Computed values

GGA-PBEsol gives a single Rh adatom on Mo(110) (unreacted with the surface) (remark: the same calculation in r2SCAN+rVV10 missed its lab check) a binding energy against the free atom (positive if bound) of 6.79 eV.
r²SCAN+rVV10 with HSE06 band edges gives an Ar_i center in InP (indium phosphide) (dopant-favourable growth limit, μ_Ar − μ_Ar(elemental) = 0 eV) (remark: a lower state may be missing; not checked against measurements) a formation energy with Fermi level at valence band top (charge 0) of 3.72 eV and a formation energy with Fermi level in mid gap of 3.72 eV.
ωB97M-V//ωB97X-D3(BJ) gives the gas-phase dissociation Mo(allyl)⁺ → Mo + allyl⁺ (remark: not checked against measurements) a dissociation energy at 0 K of 3.85 eV.
a collision-limit estimate on CCSD(T)//PBE0-D3(BJ) gives the gas-phase reaction SnCl3(OMe) → SnCl2(OMe) + Cl (remark: not checked against measurements) a log10 of an upper bound on the high-pressure rate constant in s⁻¹ (200 °C) of -21.3, a log10 of an upper bound on the high-pressure rate constant in s⁻¹ (300 °C) of -14.6 and a log10 of an upper bound on the high-pressure rate constant in s⁻¹ (400 °C) of -9.9.
r²SCAN-D4//PBE0-D3(BJ) gives the gas-phase reaction BH2(OEt) → BH + EtOH (remark: not checked against measurements; the program warned about an electronic state) a reaction enthalpy at 298 K of 521.6 kJ/mol.
HSE06 on r²SCAN+rVV10 geometries gives antipolar o-ZrO2 (Pbca) with 6.25% Sc cation substitution compensated by 1.56% vacancies on the O sublattice (epitaxially strained to the (001) plane of the polar phase at -1% biaxial strain, in its own lowest-energy orientation, single Zr30Sc2O63 SQS) (remark: not checked against measurements) a calculated band gap (counting any defect levels) of 4.97 eV.
r²SCAN ΔSCF gives the metal atom (of those within 4 Å) whose 1s level changes most at interstitial H (charge +1) in low-density a-InGaZnO4 (ρ = 5.53 g/cm³) (remark: not checked against measurements; a learned potential made the glass; some sites include a lasting rearrangement of the glass) a scatter (1σ) of the core-level Ga 2p binding-energy shift (over 10 sites where that is Ga) of 0.29 eV and a scatter (1σ) of the core-level In 3d binding-energy shift (over 11 sites where that is In) of 0.32 eV.
transition-state theory on r²SCAN+rVV10 predicts that the reaction Mo(NMe2)4 → Mo(NMe2)3* + NMe2* (with further changes of bonds; Mo(NMe2)4 = tetrakis(dimethylamido)molybdenum) on OH-terminated wz-CoO(0001), 5.7 bridge-bonded OH per nm², a model for cobalt's native oxide (A = 1.40 nm², P = 10 Pa) (remark: this method missed its lab check on sticking probabilities; an electron probably moves on adsorption; includes a rearrangement of the surface; other bonds change too; the product can fall back, so it assumes a further step that takes 1 s; with estimated vibrations) has a log10 of the net rate per site in s⁻¹, ignoring competing reactions (150 °C) of 3.4, a log10 of the net rate per site in s⁻¹, ignoring competing reactions (250 °C) of 2.7, a log10 of the net rate per site in s⁻¹, ignoring competing reactions (350 °C) of 0.6 and a log10 of the net rate per site in s⁻¹, ignoring competing reactions (450 °C) of -1.9.